LAK on r2SCAN geometries gives an O atom (bonded to 3 In and 1 Zn; 3.18 Å from the defect) at an O vacancy holding two H (charge 0; as two H on metals; the missing O was bonded to 1 Ga and 3 Zn; nearest metals Zn at 1.7 Å, Zn at 1.9 Å, Zn at 2.5 Å, Ga at 3.1 Å and In at 3.4 Å) in InGaZnO₄ with an amorphous structure (remark: such values missed their lab check; a learned potential made the glass) an electric quadrupole coupling constant C_Q of the O-17 nucleus of -2.98 MHz.